Relaxed structures from a DFT study of the reaction GeH4(g) + H* → GeH3* + H2(g) (exchange with a surface group; the molecule's Ge atom gives one of its own H atoms to the leaving group, and takes the surface's) at a surface Sn atom next to Ge on H-covered Ge(001)-2×1

They can include metastable forms and reference structures, such as a clean host or a free molecule. Learned potentials proposed many of the starting structures, and made any amorphous part.

A slab (Ge111H48Sn), relaxed in r2SCAN+rVV10 with the first 64 atoms held:
160
Lattice="16.001 0 0 0 16.001 0 0 0 30" pbc="T T F"
H 2 0.829 6
H 6 0.829 6
H 10.001 0.829 6
H 14.001 0.829 6
H 2 3.171 6
H 6 3.171 6
H 10.001 3.171 6
H 14.001 3.171 6
H 2 4.829 6
H 6 4.829 6
H 10.001 4.829 6
H 14.001 4.829 6
H 2 7.171 6
H 6 7.171 6
H 10.001 7.171 6
H 14.001 7.171 6
H 2 8.83 6
H 6 8.83 6
H 10.001 8.83 6
H 14.001 8.83 6
H 2 11.172 6
H 6 11.172 6
H 10.001 11.172 6
H 14.001 11.172 6
H 2 12.83 6
H 6 12.83 6
H 10.001 12.83 6
H 14.001 12.83 6
H 2 15.172 6
H 6 15.172 6
H 10.001 15.172 6
H 14.001 15.172 6
Ge 2 2 7
Ge 6 2 7
Ge 10.001 2 7
Ge 14.001 2 7
Ge 2 6 7
Ge 6 6 7
Ge 10.001 6 7
Ge 14.001 6 7
Ge 2 10.001 7
Ge 6 10.001 7
Ge 10.001 10.001 7
Ge 14.001 10.001 7
Ge 2 14.001 7
Ge 6 14.001 7
Ge 10.001 14.001 7
Ge 14.001 14.001 7
Ge 0 2 8.414
Ge 4 2 8.414
Ge 8.001 2 8.414
Ge 12.001 2 8.414
Ge 0 6 8.414
Ge 4 6 8.414
Ge 8.001 6 8.414
Ge 12.001 6 8.414
Ge 0 10.001 8.414
Ge 4 10.001 8.414
Ge 8.001 10.001 8.414
Ge 12.001 10.001 8.414
Ge 0 14.001 8.414
Ge 4 14.001 8.414
Ge 8.001 14.001 8.414
Ge 12.001 14.001 8.414
Ge 4.031 0 9.821
Ge 7.969 0 9.821
Ge 12.036 0 9.819
Ge 15.971 0 9.821
Ge 4.029 3.998 9.818
Ge 7.973 4.001 9.825
Ge 12.03 4.001 9.823
Ge 15.971 3.999 9.82
Ge 4.032 8 9.825
Ge 7.968 8 9.825
Ge 12.026 8 9.829
Ge 15.967 8.001 9.822
Ge 4.029 12.002 9.819
Ge 7.973 12 9.825
Ge 12.03 12 9.823
Ge 15.971 12.002 9.82
Ge 2.001 0 11.148
Ge 10.005 0 11.14
Ge 2 4 11.147
Ge 1.999 8.001 11.147
Ge 2 12.002 11.147
Ge 10.003 4.01 11.159
Ge 9.993 8.001 11.162
Ge 10.003 11.991 11.159
Ge 5.999 0 11.317
Ge 14.003 0 11.317
Ge 5.997 3.994 11.311
Ge 14.003 3.997 11.314
Ge 6.003 8.001 11.326
Ge 13.999 8.001 11.322
Ge 5.997 12.007 11.311
Ge 14.003 12.004 11.314
Ge 2.001 2 12.51
Ge 10.004 1.997 12.505
Ge 1.998 6 12.509
Ge 9.995 6.008 12.537
Ge 1.997 10.001 12.509
Ge 9.994 9.993 12.539
Ge 2.001 14.001 12.511
Ge 10.005 14.004 12.505
Ge 5.999 1.998 12.778
Ge 14.003 2 12.778
Ge 5.989 5.986 12.774
Ge 14.003 5.993 12.775
Ge 5.989 10.015 12.774
Ge 14.003 10.009 12.776
Ge 5.999 14.004 12.778
Ge 14.003 14.002 12.778
Ge 0.118 2 14.068
Ge 3.883 2 14.07
Ge 8.121 1.979 14.06
Ge 11.885 1.998 14.065
Ge 8.089 5.934 14.076
Ge 0.116 5.999 14.068
Ge 3.878 5.998 14.069
Ge 11.897 5.998 14.078
Ge 0.116 10.003 14.068
Ge 3.878 10.004 14.068
Ge 11.896 10.003 14.079
Ge 8.089 10.068 14.077
Ge 0.118 14.002 14.069
Ge 3.883 14.001 14.07
Ge 8.121 14.024 14.059
Ge 11.886 14.004 14.065
Ge 0.752 0.001 15.33
Ge 3.247 0.001 15.331
Ge 8.758 0 15.33
Ge 11.252 0 15.33
Ge 0.75 4 15.331
Ge 3.245 3.999 15.331
Ge 8.754 3.955 15.328
Ge 11.25 3.993 15.33
Ge 0.75 8.001 15.327
Ge 3.246 8.001 15.326
Ge 0.751 12.002 15.331
Ge 3.245 12.002 15.331
Ge 8.753 12.048 15.327
Ge 11.249 12.008 15.33
Ge 11.393 8 15.389
Sn 8.729 8.001 15.54
H 0.215 0 16.772
H 3.783 0.001 16.773
H 8.214 -0.001 16.769
H 11.79 0.001 16.771
H 0.212 3.999 16.772
H 3.782 4.002 16.773
H 8.217 3.963 16.77
H 11.781 3.984 16.774
H 0.216 8 16.77
H 3.782 8.002 16.769
H 12.077 8 16.766
H 0.213 12.001 16.773
H 3.783 12 16.773
H 8.215 12.042 16.768
H 11.78 12.018 16.775
H 8.122 7.998 17.15

A slab (Ge112H52Sn), relaxed in r2SCAN+rVV10 with the first 64 atoms held:
165
Lattice="16.001 0 0 0 16.001 0 0 0 30" pbc="T T F"
H 2 0.829 6
H 6 0.829 6
H 10.001 0.829 6
H 14.001 0.829 6
H 2 3.171 6
H 6 3.171 6
H 10.001 3.171 6
H 14.001 3.171 6
H 2 4.829 6
H 6 4.829 6
H 10.001 4.829 6
H 14.001 4.829 6
H 2 7.171 6
H 6 7.171 6
H 10.001 7.171 6
H 14.001 7.171 6
H 2 8.83 6
H 6 8.83 6
H 10.001 8.83 6
H 14.001 8.83 6
H 2 11.172 6
H 6 11.172 6
H 10.001 11.172 6
H 14.001 11.172 6
H 2 12.83 6
H 6 12.83 6
H 10.001 12.83 6
H 14.001 12.83 6
H 2 15.172 6
H 6 15.172 6
H 10.001 15.172 6
H 14.001 15.172 6
Ge 2 2 7
Ge 6 2 7
Ge 10.001 2 7
Ge 14.001 2 7
Ge 2 6 7
Ge 6 6 7
Ge 10.001 6 7
Ge 14.001 6 7
Ge 2 10.001 7
Ge 6 10.001 7
Ge 10.001 10.001 7
Ge 14.001 10.001 7
Ge 2 14.001 7
Ge 6 14.001 7
Ge 10.001 14.001 7
Ge 14.001 14.001 7
Ge 0 2 8.414
Ge 4 2 8.414
Ge 8.001 2 8.414
Ge 12.001 2 8.414
Ge 0 6 8.414
Ge 4 6 8.414
Ge 8.001 6 8.414
Ge 12.001 6 8.414
Ge 0 10.001 8.414
Ge 4 10.001 8.414
Ge 8.001 10.001 8.414
Ge 12.001 10.001 8.414
Ge 0 14.001 8.414
Ge 4 14.001 8.414
Ge 8.001 14.001 8.414
Ge 12.001 14.001 8.414
Ge 4.032 0 9.821
Ge 7.968 0 9.821
Ge 12.035 -0.001 9.818
Ge 15.971 -0.001 9.82
Ge 4.03 3.999 9.82
Ge 7.973 4.002 9.826
Ge 12.029 4.001 9.824
Ge 15.972 4 9.82
Ge 4.034 8 9.826
Ge 7.968 8 9.826
Ge 12.026 8 9.828
Ge 15.968 8 9.822
Ge 4.029 12.003 9.819
Ge 7.973 12 9.825
Ge 12.031 12 9.823
Ge 15.971 12.002 9.819
Ge 10.004 0 11.141
Ge 2 4 11.149
Ge 2 7.999 11.15
Ge 2 12.001 11.147
Ge 2 15.999 11.146
Ge 10.002 4.011 11.162
Ge 9.993 8 11.164
Ge 10.004 11.993 11.159
Ge 5.999 0.001 11.319
Ge 5.997 3.996 11.316
Ge 14.003 3.997 11.313
Ge 6.003 7.998 11.331
Ge 13.999 8.001 11.32
Ge 5.996 12.007 11.312
Ge 14.004 12.004 11.313
Ge 14.002 15.999 11.314
Ge 1.999 1.997 12.508
Ge 10.004 1.997 12.506
Ge 2 5.999 12.515
Ge 9.993 6.008 12.544
Ge 1.997 10.001 12.51
Ge 9.996 9.995 12.537
Ge 2.001 14 12.512
Ge 10.004 14.004 12.506
Ge 6 1.999 12.782
Ge 14.002 1.996 12.772
Ge 5.99 5.985 12.787
Ge 14.004 5.995 12.773
Ge 5.99 10.014 12.776
Ge 14.004 10.009 12.774
Ge 6 14.004 12.781
Ge 14.003 14.001 12.777
Ge 0.114 1.995 14.064
Ge 3.879 1.996 14.069
Ge 8.123 1.98 14.065
Ge 11.889 1.994 14.062
Ge 8.092 5.935 14.092
Ge 0.113 6.001 14.067
Ge 3.877 5.995 14.084
Ge 11.9 6 14.077
Ge 0.116 10.003 14.069
Ge 3.877 10.003 14.069
Ge 11.899 10.005 14.077
Ge 8.092 10.069 14.075
Ge 0.118 14 14.069
Ge 3.882 14 14.073
Ge 8.122 14.024 14.063
Ge 11.886 14.003 14.066
Ge 0.75 -0.001 15.33
Ge 3.245 -0.001 15.333
Ge 8.761 0.001 15.332
Ge 11.255 0 15.331
Ge 0.736 3.996 15.324
Ge 3.227 3.989 15.328
Ge 8.77 3.953 15.333
Ge 11.263 3.991 15.327
Ge 0.748 8.001 15.329
Ge 3.244 8.005 15.332
Ge 0.75 12.001 15.332
Ge 3.245 12.001 15.333
Ge 8.756 12.047 15.329
Ge 11.252 12.008 15.332
Ge 11.4 8.003 15.388
Sn 8.738 8.009 15.544
H 5.992 5.803 16.678
H 0.211 0 16.771
H 3.78 0.003 16.775
H 8.219 0 16.772
H 11.795 0.001 16.772
H 8.254 3.95 16.782
H 0.202 3.994 16.767
H 3.735 3.964 16.779
H 11.798 3.98 16.77
H 0.211 8.001 16.771
H 3.777 8.021 16.775
H 12.087 8.003 16.764
H 0.212 12.002 16.773
H 3.781 11.999 16.775
H 8.217 12.037 16.77
H 11.783 12.018 16.776
H 8.142 8.037 17.156
Ge 5.847 5.53 18.172
H 5.962 4.035 18.425
H 4.487 6.026 18.639
H 6.948 6.264 18.923

A slab (Ge112H52Sn), relaxed in r2SCAN+rVV10 with the first 64 atoms held:
165
Lattice="16.001 0 0 0 16.001 0 0 0 30" pbc="T T F"
H 2 0.829 6
H 6 0.829 6
H 10.001 0.829 6
H 14.001 0.829 6
H 2 3.171 6
H 6 3.171 6
H 10.001 3.171 6
H 14.001 3.171 6
H 2 4.829 6
H 6 4.829 6
H 10.001 4.829 6
H 14.001 4.829 6
H 2 7.171 6
H 6 7.171 6
H 10.001 7.171 6
H 14.001 7.171 6
H 2 8.83 6
H 6 8.83 6
H 10.001 8.83 6
H 14.001 8.83 6
H 2 11.172 6
H 6 11.172 6
H 10.001 11.172 6
H 14.001 11.172 6
H 2 12.83 6
H 6 12.83 6
H 10.001 12.83 6
H 14.001 12.83 6
H 2 15.172 6
H 6 15.172 6
H 10.001 15.172 6
H 14.001 15.172 6
Ge 2 2 7
Ge 6 2 7
Ge 10.001 2 7
Ge 14.001 2 7
Ge 2 6 7
Ge 6 6 7
Ge 10.001 6 7
Ge 14.001 6 7
Ge 2 10.001 7
Ge 6 10.001 7
Ge 10.001 10.001 7
Ge 14.001 10.001 7
Ge 2 14.001 7
Ge 6 14.001 7
Ge 10.001 14.001 7
Ge 14.001 14.001 7
Ge 0 2 8.414
Ge 4 2 8.414
Ge 8.001 2 8.414
Ge 12.001 2 8.414
Ge 0 6 8.414
Ge 4 6 8.414
Ge 8.001 6 8.414
Ge 12.001 6 8.414
Ge 0 10.001 8.414
Ge 4 10.001 8.414
Ge 8.001 10.001 8.414
Ge 12.001 10.001 8.414
Ge 0 14.001 8.414
Ge 4 14.001 8.414
Ge 8.001 14.001 8.414
Ge 12.001 14.001 8.414
Ge 4.031 0 9.821
Ge 7.968 0.001 9.82
Ge 12.036 0 9.818
Ge 15.972 0 9.821
Ge 4.028 3.998 9.819
Ge 7.973 4.001 9.824
Ge 12.031 4.001 9.823
Ge 15.971 3.999 9.82
Ge 4.034 8.001 9.826
Ge 7.969 8.001 9.826
Ge 12.026 8.001 9.829
Ge 15.967 8.001 9.823
Ge 4.029 12.002 9.82
Ge 7.973 11.999 9.825
Ge 12.03 11.999 9.824
Ge 15.971 12.001 9.82
Ge 2.001 0 11.149
Ge 10.004 0.001 11.138
Ge 1.999 3.999 11.148
Ge 1.999 8.001 11.149
Ge 2 12.001 11.149
Ge 10.003 4.009 11.157
Ge 9.994 8.003 11.166
Ge 10.003 11.99 11.162
Ge 5.998 -0.001 11.317
Ge 14.004 0.001 11.316
Ge 5.995 3.993 11.311
Ge 14.004 3.997 11.313
Ge 6.004 8.002 11.328
Ge 13.999 8.001 11.323
Ge 5.997 12.006 11.313
Ge 14.003 12.003 11.315
Ge 2.001 2 12.512
Ge 10.005 1.997 12.505
Ge 1.997 6 12.511
Ge 9.994 6.006 12.535
Ge 1.998 10.001 12.512
Ge 9.995 9.995 12.547
Ge 2.001 14.001 12.512
Ge 10.003 14.006 12.502
Ge 6 1.997 12.779
Ge 14.004 1.999 12.779
Ge 5.988 5.985 12.773
Ge 14.004 5.992 12.775
Ge 5.992 10.015 12.78
Ge 14.002 10.008 12.78
Ge 6 14.003 12.78
Ge 14.004 14.002 12.776
Ge 0.119 2 14.07
Ge 3.883 1.999 14.072
Ge 8.122 1.978 14.061
Ge 11.886 1.997 14.066
Ge 8.089 5.932 14.073
Ge 0.116 5.998 14.071
Ge 3.878 5.997 14.07
Ge 11.896 5.995 14.074
Ge 0.117 10.002 14.071
Ge 3.878 10.003 14.072
Ge 11.898 10.004 14.09
Ge 8.091 10.069 14.089
Ge 0.118 14.001 14.07
Ge 3.883 14.001 14.073
Ge 8.123 14.023 14.061
Ge 11.886 14.006 14.059
Ge 0.752 0 15.332
Ge 3.247 0 15.333
Ge 8.76 0 15.33
Ge 11.254 -0.001 15.329
Ge 0.751 3.999 15.332
Ge 3.246 3.998 15.333
Ge 8.754 3.955 15.328
Ge 11.25 3.993 15.331
Ge 0.751 8 15.33
Ge 3.247 8 15.33
Ge 0.75 12.002 15.333
Ge 3.245 12.002 15.335
Ge 11.256 12.018 15.335
Ge 8.758 12.052 15.336
Ge 11.391 7.993 15.389
Sn 8.727 7.993 15.545
H 0.215 -0.001 16.774
H 3.783 0 16.775
H 8.217 0 16.769
H 0.214 3.998 16.774
H 3.783 4.001 16.775
H 8.216 3.963 16.769
H 11.781 3.987 16.775
H 0.216 7.999 16.772
H 3.783 8 16.772
H 12.086 7.978 16.761
H 0.212 12.002 16.774
H 3.782 12.002 16.777
H 8.215 12.055 16.775
H 11.803 12.051 16.772
H 11.793 15.997 16.77
H 8.1 7.968 17.147
H 10.05 10.142 17.835
H 12.228 9.901 18.999
Ge 10.734 9.634 19.098
H 10.485 8.14 19.229
H 10.162 10.362 20.305

A slab (Ge112H52Sn), relaxed in r2SCAN+rVV10 with the first 64 atoms held:
165
Lattice="16.001 0 0 0 16.001 0 0 0 30" pbc="T T F"
H 2 0.829 6
H 6 0.829 6
H 10.001 0.829 6
H 14.001 0.829 6
H 2 3.171 6
H 6 3.171 6
H 10.001 3.171 6
H 14.001 3.171 6
H 2 4.829 6
H 6 4.829 6
H 10.001 4.829 6
H 14.001 4.829 6
H 2 7.171 6
H 6 7.171 6
H 10.001 7.171 6
H 14.001 7.171 6
H 2 8.83 6
H 6 8.83 6
H 10.001 8.83 6
H 14.001 8.83 6
H 2 11.172 6
H 6 11.172 6
H 10.001 11.172 6
H 14.001 11.172 6
H 2 12.83 6
H 6 12.83 6
H 10.001 12.83 6
H 14.001 12.83 6
H 2 15.172 6
H 6 15.172 6
H 10.001 15.172 6
H 14.001 15.172 6
Ge 2 2 7
Ge 6 2 7
Ge 10.001 2 7
Ge 14.001 2 7
Ge 2 6 7
Ge 6 6 7
Ge 10.001 6 7
Ge 14.001 6 7
Ge 2 10.001 7
Ge 6 10.001 7
Ge 10.001 10.001 7
Ge 14.001 10.001 7
Ge 2 14.001 7
Ge 6 14.001 7
Ge 10.001 14.001 7
Ge 14.001 14.001 7
Ge 0 2 8.414
Ge 4 2 8.414
Ge 8.001 2 8.414
Ge 12.001 2 8.414
Ge 0 6 8.414
Ge 4 6 8.414
Ge 8.001 6 8.414
Ge 12.001 6 8.414
Ge 0 10.001 8.414
Ge 4 10.001 8.414
Ge 8.001 10.001 8.414
Ge 12.001 10.001 8.414
Ge 0 14.001 8.414
Ge 4 14.001 8.414
Ge 8.001 14.001 8.414
Ge 12.001 14.001 8.414
Ge 4.031 0 9.821
Ge 7.968 0 9.82
Ge 12.036 0 9.818
Ge 15.972 0 9.821
Ge 4.03 3.999 9.819
Ge 7.974 4.002 9.826
Ge 12.03 4.002 9.824
Ge 15.971 4 9.82
Ge 4.034 8 9.826
Ge 7.97 8 9.826
Ge 12.026 8 9.829
Ge 15.967 8 9.823
Ge 4.029 12.003 9.818
Ge 7.973 12 9.824
Ge 12.031 12 9.822
Ge 15.971 12.002 9.819
Ge 2.001 0 11.148
Ge 10.004 -0.002 11.138
Ge 2 4 11.148
Ge 1.999 8 11.148
Ge 2 12.001 11.148
Ge 10.003 4.012 11.162
Ge 9.994 7.998 11.166
Ge 10.003 11.992 11.157
Ge 5.998 0.001 11.317
Ge 14.004 -0.001 11.316
Ge 5.998 3.995 11.313
Ge 14.003 3.998 11.315
Ge 6.004 7.999 11.328
Ge 13.999 8 11.323
Ge 5.996 12.008 11.31
Ge 14.004 12.004 11.313
Ge 2.002 2 12.511
Ge 10.004 1.995 12.501
Ge 1.999 6 12.511
Ge 9.996 6.007 12.549
Ge 1.998 10.001 12.51
Ge 9.994 9.995 12.534
Ge 2.002 14.001 12.511
Ge 10.005 14.004 12.505
Ge 6 1.998 12.78
Ge 14.005 1.998 12.775
Ge 5.993 5.986 12.781
Ge 14.002 5.993 12.78
Ge 5.988 10.016 12.772
Ge 14.005 10.009 12.774
Ge 6 14.004 12.779
Ge 14.004 14.001 12.778
Ge 0.119 2 14.069
Ge 3.883 2 14.072
Ge 8.124 1.978 14.059
Ge 11.886 1.993 14.056
Ge 8.092 5.933 14.092
Ge 0.118 5.999 14.07
Ge 3.879 5.997 14.071
Ge 11.898 5.997 14.092
Ge 0.117 10.003 14.069
Ge 3.878 10.004 14.069
Ge 11.897 10.006 14.073
Ge 8.089 10.07 14.071
Ge 0.119 14.002 14.069
Ge 3.883 14.001 14.071
Ge 8.122 14.024 14.06
Ge 11.886 14.003 14.066
Ge 0.752 0 15.331
Ge 3.248 0 15.332
Ge 8.761 0 15.328
Ge 11.254 0.001 15.327
Ge 8.759 3.948 15.336
Ge 0.751 3.999 15.332
Ge 3.246 3.999 15.333
Ge 11.257 3.98 15.333
Ge 0.751 8.001 15.328
Ge 3.248 8.001 15.329
Ge 0.751 12.002 15.331
Ge 3.246 12.002 15.332
Ge 8.754 12.046 15.326
Ge 11.25 12.008 15.33
Ge 11.393 8.011 15.389
Sn 8.728 8.012 15.545
H 0.216 -0.001 16.773
H 3.783 0 16.774
H 8.219 0.001 16.768
H 11.793 0.005 16.768
H 8.217 3.939 16.776
H 11.805 3.943 16.769
H 0.214 3.997 16.774
H 3.782 4 16.775
H 0.216 8 16.771
H 3.783 8.003 16.772
H 12.085 8.028 16.763
H 0.214 12.002 16.773
H 3.783 12.001 16.774
H 8.217 12.035 16.767
H 11.78 12.013 16.775
H 8.104 8.04 17.148
H 10.059 5.889 17.715
H 12.165 5.996 19.017
Ge 10.674 6.292 19.049
H 10.447 7.78 19.267
H 10.014 5.497 20.165

A slab (Ge112H50Sn), relaxed in r2SCAN+rVV10 with the first 64 atoms held:
163
Lattice="16.001 0 0 0 16.001 0 0 0 30" pbc="T T F"
H 2 0.829 6
H 6 0.829 6
H 10.001 0.829 6
H 14.001 0.829 6
H 2 3.171 6
H 6 3.171 6
H 10.001 3.171 6
H 14.001 3.171 6
H 2 4.829 6
H 6 4.829 6
H 10.001 4.829 6
H 14.001 4.829 6
H 2 7.171 6
H 6 7.171 6
H 10.001 7.171 6
H 14.001 7.171 6
H 2 8.83 6
H 6 8.83 6
H 10.001 8.83 6
H 14.001 8.83 6
H 2 11.172 6
H 6 11.172 6
H 10.001 11.172 6
H 14.001 11.172 6
H 2 12.83 6
H 6 12.83 6
H 10.001 12.83 6
H 14.001 12.83 6
H 2 15.172 6
H 6 15.172 6
H 10.001 15.172 6
H 14.001 15.172 6
Ge 2 2 7
Ge 6 2 7
Ge 10.001 2 7
Ge 14.001 2 7
Ge 2 6 7
Ge 6 6 7
Ge 10.001 6 7
Ge 14.001 6 7
Ge 2 10.001 7
Ge 6 10.001 7
Ge 10.001 10.001 7
Ge 14.001 10.001 7
Ge 2 14.001 7
Ge 6 14.001 7
Ge 10.001 14.001 7
Ge 14.001 14.001 7
Ge 0 2 8.414
Ge 4 2 8.414
Ge 8.001 2 8.414
Ge 12.001 2 8.414
Ge 0 6 8.414
Ge 4 6 8.414
Ge 8.001 6 8.414
Ge 12.001 6 8.414
Ge 0 10.001 8.414
Ge 4 10.001 8.414
Ge 8.001 10.001 8.414
Ge 12.001 10.001 8.414
Ge 0 14.001 8.414
Ge 4 14.001 8.414
Ge 8.001 14.001 8.414
Ge 12.001 14.001 8.414
Ge 4.031 0 9.82
Ge 7.969 0 9.821
Ge 12.036 0 9.819
Ge 15.971 0 9.822
Ge 4.027 3.997 9.818
Ge 7.974 4.002 9.825
Ge 12.031 4 9.823
Ge 15.971 3.999 9.82
Ge 4.033 8 9.825
Ge 7.969 8.001 9.825
Ge 12.027 8 9.829
Ge 15.967 8.001 9.823
Ge 4.027 12.003 9.818
Ge 7.973 12 9.825
Ge 12.03 12 9.823
Ge 15.971 12.002 9.82
Ge 2.001 0 11.148
Ge 10.005 0 11.141
Ge 1.999 3.999 11.148
Ge 1.999 8 11.149
Ge 2 12 11.149
Ge 10.004 4.01 11.16
Ge 9.994 8.001 11.162
Ge 10.004 11.992 11.161
Ge 5.998 0 11.316
Ge 14.003 0 11.319
Ge 5.994 3.992 11.309
Ge 14.004 3.996 11.314
Ge 6.002 8.001 11.326
Ge 13.999 8 11.324
Ge 5.995 12.009 11.31
Ge 14.004 12.004 11.314
Ge 2.001 1.999 12.512
Ge 10.005 1.997 12.507
Ge 1.997 5.999 12.511
Ge 9.997 6.01 12.541
Ge 1.999 10.001 12.513
Ge 9.997 9.992 12.542
Ge 2.001 14.001 12.511
Ge 10.004 14.004 12.508
Ge 5.999 1.997 12.779
Ge 14.003 1.999 12.781
Ge 5.985 5.985 12.771
Ge 14.004 5.991 12.777
Ge 5.985 10.016 12.773
Ge 14.005 10.01 12.777
Ge 5.999 14.004 12.78
Ge 14.003 14.001 12.78
Ge 0.12 1.999 14.071
Ge 3.883 1.998 14.071
Ge 8.121 1.978 14.06
Ge 11.885 1.998 14.069
Ge 8.084 5.927 14.069
Ge 0.117 5.998 14.07
Ge 3.878 5.996 14.071
Ge 11.9 5.997 14.084
Ge 0.117 10.003 14.07
Ge 3.878 10.002 14.075
Ge 11.902 10.004 14.085
Ge 8.084 10.077 14.072
Ge 0.118 14.001 14.07
Ge 3.882 14.001 14.072
Ge 8.12 14.025 14.062
Ge 11.885 14.003 14.069
Ge 0.752 -0.001 15.332
Ge 3.248 -0.001 15.333
Ge 8.758 0.002 15.332
Ge 11.252 0 15.333
Ge 0.752 3.999 15.333
Ge 3.247 3.998 15.333
Ge 8.75 3.956 15.327
Ge 11.247 3.993 15.336
Ge 0.75 8 15.328
Ge 3.247 7.998 15.331
Ge 0.751 12.002 15.332
Ge 3.245 12.002 15.335
Ge 8.754 12.048 15.331
Ge 11.25 12.009 15.337
Ge 11.405 8.001 15.393
Sn 8.726 8.001 15.543
H 3.784 -0.001 16.775
H 8.214 0.003 16.771
H 11.789 0 16.775
H 0.217 3.998 16.775
H 3.784 4 16.775
H 8.208 3.965 16.767
H 11.773 3.986 16.782
H 0.213 7.999 16.77
H 3.78 7.996 16.774
H 12.075 7.999 16.779
H 0.213 12.003 16.773
H 3.781 12.003 16.777
H 8.211 12.037 16.77
H 11.779 12.018 16.782
H 0.216 15.999 16.773
H 6.698 8.027 16.972
H 8.614 6.84 17.627
H 8.62 9.186 17.659
Ge 7.7 8.01 18.199

A slab (Ge112H50Sn), relaxed in r2SCAN+rVV10 with the first 64 atoms held:
163
Lattice="16.001 0 0 0 16.001 0 0 0 30" pbc="T T F"
H 2 0.829 6
H 6 0.829 6
H 10.001 0.829 6
H 14.001 0.829 6
H 2 3.171 6
H 6 3.171 6
H 10.001 3.171 6
H 14.001 3.171 6
H 2 4.829 6
H 6 4.829 6
H 10.001 4.829 6
H 14.001 4.829 6
H 2 7.171 6
H 6 7.171 6
H 10.001 7.171 6
H 14.001 7.171 6
H 2 8.83 6
H 6 8.83 6
H 10.001 8.83 6
H 14.001 8.83 6
H 2 11.172 6
H 6 11.172 6
H 10.001 11.172 6
H 14.001 11.172 6
H 2 12.83 6
H 6 12.83 6
H 10.001 12.83 6
H 14.001 12.83 6
H 2 15.172 6
H 6 15.172 6
H 10.001 15.172 6
H 14.001 15.172 6
Ge 2 2 7
Ge 6 2 7
Ge 10.001 2 7
Ge 14.001 2 7
Ge 2 6 7
Ge 6 6 7
Ge 10.001 6 7
Ge 14.001 6 7
Ge 2 10.001 7
Ge 6 10.001 7
Ge 10.001 10.001 7
Ge 14.001 10.001 7
Ge 2 14.001 7
Ge 6 14.001 7
Ge 10.001 14.001 7
Ge 14.001 14.001 7
Ge 0 2 8.414
Ge 4 2 8.414
Ge 8.001 2 8.414
Ge 12.001 2 8.414
Ge 0 6 8.414
Ge 4 6 8.414
Ge 8.001 6 8.414
Ge 12.001 6 8.414
Ge 0 10.001 8.414
Ge 4 10.001 8.414
Ge 8.001 10.001 8.414
Ge 12.001 10.001 8.414
Ge 0 14.001 8.414
Ge 4 14.001 8.414
Ge 8.001 14.001 8.414
Ge 12.001 14.001 8.414
Ge 4.031 0 9.821
Ge 7.969 0 9.821
Ge 12.035 0 9.819
Ge 15.971 0 9.822
Ge 4.029 3.998 9.819
Ge 7.973 4.002 9.825
Ge 12.03 4.001 9.823
Ge 15.971 3.999 9.82
Ge 4.033 8 9.825
Ge 7.969 8.001 9.825
Ge 12.027 8 9.828
Ge 15.967 8 9.823
Ge 4.029 12.003 9.819
Ge 7.973 12 9.825
Ge 12.031 12 9.823
Ge 15.971 12.002 9.82
Ge 2.001 0 11.149
Ge 10.004 0 11.142
Ge 2 3.999 11.148
Ge 1.999 8.001 11.149
Ge 2 12.001 11.149
Ge 10.003 4.009 11.16
Ge 9.994 8 11.161
Ge 10.004 11.992 11.159
Ge 5.998 0 11.317
Ge 14.002 0 11.319
Ge 5.996 3.994 11.312
Ge 14.003 3.997 11.315
Ge 6.002 8.001 11.326
Ge 13.999 8 11.323
Ge 5.996 12.006 11.312
Ge 14.003 12.003 11.315
Ge 2.001 2 12.512
Ge 10.004 1.997 12.507
Ge 1.997 5.999 12.512
Ge 9.996 6.008 12.538
Ge 1.999 10.001 12.513
Ge 9.997 9.994 12.536
Ge 2.001 14.001 12.513
Ge 10.003 14.004 12.508
Ge 5.999 1.997 12.78
Ge 14.002 1.999 12.78
Ge 5.989 5.987 12.775
Ge 14.002 5.993 12.778
Ge 5.989 10.013 12.775
Ge 14.003 10.008 12.778
Ge 5.999 14.003 12.78
Ge 14.002 14.001 12.78
Ge 0.118 2 14.071
Ge 3.883 1.999 14.072
Ge 8.12 1.98 14.062
Ge 11.885 1.997 14.069
Ge 8.091 5.942 14.075
Ge 0.116 5.998 14.07
Ge 3.878 5.997 14.072
Ge 11.895 5.997 14.082
Ge 0.116 10.003 14.07
Ge 3.879 10.003 14.073
Ge 11.895 10.003 14.081
Ge 8.093 10.06 14.072
Ge 0.118 14.001 14.071
Ge 3.883 14.001 14.073
Ge 8.12 14.022 14.063
Ge 11.884 14.003 14.069
Ge 0.752 0 15.333
Ge 3.247 0 15.333
Ge 8.757 0.001 15.332
Ge 11.251 0 15.333
Ge 0.751 3.999 15.333
Ge 3.246 3.998 15.334
Ge 8.751 3.96 15.327
Ge 11.247 3.993 15.334
Ge 0.748 8 15.328
Ge 3.244 8 15.33
Ge 0.751 12.001 15.333
Ge 3.246 12.002 15.335
Ge 8.75 12.04 15.326
Ge 11.247 12.008 15.335
Ge 11.388 8 15.391
Sn 8.719 8.002 15.562
H 0.215 -0.001 16.774
H 3.783 0 16.776
H 8.214 0 16.771
H 11.788 0 16.775
H 0.214 3.999 16.775
H 3.783 4.002 16.776
H 8.213 3.964 16.769
H 11.777 3.985 16.779
H 0.214 7.999 16.771
H 3.772 7.999 16.775
H 12.073 8.001 16.768
H 0.213 12.001 16.775
H 3.783 12.001 16.777
H 8.21 12.029 16.768
H 11.776 12.017 16.779
H 6.213 8.324 17.872
Ge 7.706 8.019 17.961
H 7.889 6.66 18.629
H 8.374 9.085 18.824
